Computed values

orthorhombic Y3GaS6 (#36); r2SCAN; density 3.83 g/cm³; energy above competing phases -8 meV/atom; cohesive energy 5.31 eV/atom
rhombohedral CaSiF6 (#148); r2SCAN+rVV10; density 3.03 g/cm³; energy above competing phases -71 meV/atom; cohesive energy 5.35 eV/atom; vs lab value: CaSiF6 (phase not stated): density = 2.66 g/cm³ (291 K)
orthorhombic CaLaGaO4 (#62); r2SCAN; density 4.80 g/cm³; energy above competing phases -15 meV/atom; cohesive energy 5.94 eV/atom
rhombohedral MgSn(BO3)2 (#148); r2SCAN; density 4.52 g/cm³; energy above competing phases -30 meV/atom; cohesive energy 5.96 eV/atom
V3Ni4P4 (Pm); r2SCAN; density 6.25 g/cm³; cohesive energy 4.97 eV/atom; states at Fermi level 0.334 per eV per atom
tetragonal SiS4 (#122); r2SCAN+rVV10; density 2.17 g/cm³; cohesive energy 3.73 eV/atom
monoclinic TlYP2Se6 (#4); r2SCAN+rVV10; density 5.31 g/cm³; energy above competing phases -41 meV/atom; cohesive energy 3.76 eV/atom
LiZrPt2 (P63/mmc); r2SCAN; density 12.19 g/cm³; cohesive energy 5.62 eV/atom; states at Fermi level 0.37 per eV per atom